{"formula": "PbH3BrClF", "sg": "Pnma", "case": "at 4 GPa", "xc": "DD-RSH-CAM", "calculated band-gap energy [eV]": 4.42}
{"formula": "indium sodium titanium oxide (In3Na2TiO6)", "sg": "C2/m, No. 12", "xc": "EV93", "maximum local spin moment [Bohr magnetons]": 0.603}
{"formula": "rubidium zinc tin telluride (Rb2ZnSnTe4)", "sg": "I-42m, No. 121", "case": "uniaxial strain ε = -1% along [001]", "xc": "r2SCAN", "effective mass of electrons [m₀]": 0.35}
{"formula": "rhenium silicide (Re3Si)", "sg": "Pm-3n, No. 223", "xc": "HISS", "remark": "without LO-TO splitting", "ω_max(Γ) [1/cm]": 315}
{"formula": "ordered CuGaSeTe0.5S0.5", "sg": "P1, No. 1", "xc": "PET-OMAD-S (machine-learned potential)", "enthalpy of formation [eV per atom]": -0.42}
{"formula": "YLuN2", "sg": "P-3m1", "case": "at 4 GPa", "xc": "MS1", "remark": "doubtful", "imaginary part of the refractive index at 589 nm": 0.834}
{"formula": "Al6As5Sb", "sg": "P3m1, No. 156", "xc": "PBEsol", "atomic volume [Å3/atom]": 23.8}
{"formula": "barium chromium fluoride (BaCrF6)", "sg": "R-3m, No. 166", "case": "ferromagnetic (10-11) planes stacked antiferromagnetically", "xc": "LDA", "remark": "doubtful: it includes the strain energy of another functional's geometry", "ΔE vs. ferromagnetic start [meV per Cr atom]": 8.78}
{"formula": "scandium platinum phosphide (ScPt5P)", "sg": "P4/mmm, No. 123", "xc": "HISS", "atomic volume [Å3/atom]": 15.3}
{"formula": "CCr5Ge3", "sg": "P63/mcm, No. 193", "case": "uniaxial strain ε = -1.2% along [0001]", "xc": "PBEsol", "average DOS within approximately ±0.4 eV of the Fermi level [states/eV per atom]": 0.959, "spin polarisation near the Fermi level [%]": -2.24, "maximum local spin moment [Bohr magnetons]": 0.770, "strain-induced change in total energy [meV atom⁻¹]": 1.533, "σ (uniaxial, tension positive) [GPa]": -3.088}
{"formula": "rubidium cesium niobium oxide (Rb2CsNbO4)", "sg": "I-42m, No. 121", "case": "under +3% shear between [001] and [100]", "xc": "r2SCAN", "effective mass of electrons [m₀]": 0.53}
{"formula": "intermetallic Mn2Cu3", "sg": "I4/mmm, No. 139", "case": "at the lattice parameters of Mn2Au3", "xc": "r2SCAN", "average nearest-neighbour interatomic distance [angstrom]": 2.765, "Cu-site bond length averaged over the 10 nearest neighbours [angstrom]": 2.820}
{"formula": "ordered HgSn2Se2.5Te0.5", "sg": "P3m1, No. 156", "xc": "r2SCAN", "enthalpy of formation [eV per atom]": -0.28}
{"formula": "F4K2O2Te", "sg": "I4/m, No. 87", "xc": "DD-r2SCANH", "calculated band-gap energy [eV]": 8.57}
{"formula": "Cu2GeSe4Zn", "sg": "Pmn21, No. 31", "case": "ε_biax = +0.8% in the (100) plane", "xc": "vdW-DF2", "strain-induced change in total energy [meV atom⁻¹]": 0.829, "average in-plane stress (σxx + σyy)/2 (tensile > 0) [GPa]": 0.688}
{"formula": "Ni2Pd5", "sg": "C2/m", "xc": "MACE-MPA-0 (machine-learned potential)", "bulk modulus B [GPa]": 162}